First-principles data

crystal  case  functional  remark  base-10 logarithm of the desorption rate constant in s⁻¹ at 200 °C  base-10 logarithm of the desorption rate constant in s⁻¹ at 300 °C  base-10 logarithm of the desorption rate constant in s⁻¹ at 400 °C
Al(C2H5)2(2,4-pentanedionato) on the Al-terminated (100) facet of NiAl  acac: acetylacetonate  detailed balance with unit sticking on RPBE//rev-vdW-DF2  the same calculation in rev-vdW-DF2 missed its lab check on binding energies  8.7  10.7  12.1
CO2(ads) on Ti5Si3(0001) with Si/Ti termination  -  detailed balance with unit sticking on RPBE//rev-vdW-DF2  the same calculation in rev-vdW-DF2 missed its lab check on binding energies; the program warned about an electronic state  1.1  3.7  5.6
RuF3(ads) on RuAl(110) with Al/Ru termination  -  detailed balance with unit sticking on optB88-vdW//rev-vdW-DF2  the same calculation in rev-vdW-DF2 missed its lab check on binding energies  -37.2  -27.4  -20.5
HCHO adsorbed on the Ir(100) surface  -  detailed balance with unit sticking on optB88-vdW//rev-vdW-DF2  the same calculation in rev-vdW-DF2 missed its lab check on binding energies  3.0  5.6  7.3
Al(N(CH3)2)I2 adsorbed on the aluminum-terminated (110) face of D0₂₃-type ZrAl3  -  detailed balance with unit sticking on optB88-vdW//rev-vdW-DF2  the same calculation in rev-vdW-DF2 missed its lab check on binding energies; some starts fell apart, so it may be short-lived  -10.4  -5.4  -1.9
AlH2Cp adsorbed on Al/Cu-terminated θ-CuAl2(101)  -  detailed balance with unit sticking on optB88-vdW//rev-vdW-DF2  the same calculation in rev-vdW-DF2 missed its lab check on binding energies  1.6  4.3  6.2